Simulation summary

We ran r2SCAN on a neutral Mo vacancy in VMo [Fd-3m] (32-atom cell, V-rich) and found that its E_f is 3.60 eV.
We ran PBEsol on neutral Pd on the vanadium site (site 2 of 7) in orthorhombic Pd3V13 [No. 38] (32-atom supercell, Pd-rich conditions) and found that its E_f is -0.59 eV.
When neutral Cu in an interstitial position in trigonal F6SrVZn [No. 149] (27-atom host supercell, chemical potentials taken from the elemental phases) is calculated with SOGGA (remark: doubtful: it includes the strain energy of another functional's geometry), the E_f is 2.57 eV.
We ran LDA on neutral Sn on the Ge site (site 6 of 7) in orthorhombic Ge13Sn [No. 44] (28-atom supercell, Ge-rich conditions) and found that its E_f is -0.01 eV.
When a neutral Ta vacancy in TaPtTe5 [P21/m] (28-atom cell, from the pure elements) is calculated with LDA (remark: doubtful: it includes the strain energy of another functional's geometry), the E_f is 3.06 eV.
When the neutral La vacancy in rhombohedral Ba3La3MgSe8 [No. 166] (30-atom host supercell, chemical potentials taken from the elemental phases) is calculated with PBEsol, the E_f is 5.09 eV.
We ran LDA on a neutral Ti-on-Mo antisite in TiMoAlN [P-3m1] (32-atom cell, from the pure elements) (remark: doubtful: it includes the strain energy of another functional's geometry) and found that its E_f is -2.50 eV.
When the neutral Sn vacancy (site 3 of 4) in trigonal GeO16SiSn12 [No. 156] (30-atom host supercell, chemical potentials taken from the elemental phases) is calculated with r2SCAN, the E_f is 3.60 eV.